Simulation summary

formula  space group  case  functional  remark  overall reaction energy per atom removed [eV]
bulk CrF3  R-3c  etch reaction CrF3(s) + Hacac(g) → CrF2(acac)(g) + HF(g)  HSE06-D3(BJ)//r²SCAN+rVV10  only r2SCAN+rVV10 has a lab check's verdict  2.68
bulk MgF2  P42/mnm  etch reaction MgF2(s) + CF3COOH(g) → MgF(CF3COO)(g) + HF(g)  r²SCAN+rVV10  -  3.92